DFT (r2SCAN) gives the (320) facet of beta-NaFeO2-type MgSnN2 (remark: may be polar) a surface energy of 1.88 J/m². r2SCAN+rVV10 gives the (110) facet of La16Pd15AuSb32 (I-42m, no. 121) a surface energy of 1.05 J/m². DFT (r2SCAN) gives the (02-21) facet of Fe8Al (R-3, no. 148) a surface energy of 2.54 J/m². DFT (LDA) gives Ti4AlC3 (P63/mmc) a volume of 11.5 Å³ per atom.